Calculated properties

compound; space group; method; shear modulus [GPa]; Young's modulus [GPa]; observed
ordered CdTe₀.₂₅S₀.₇₅; R3m, No. 160; r2SCAN+rVV10; 15; 42; -
Ti2Ni3P3; Pnma; r²SCAN; 91; 235; -
CdGaSbTe; R3m; r²SCAN; 23; 58; -
black P; -; r²SCAN; 18; 44; "Young's modulus 46 GPa (black phosphorus, suspended few-layer flakes 4-30 nm thick, in high vacuum, AFM nanoindentation); P (white, I-43m): shear modulus 1.77 GPa"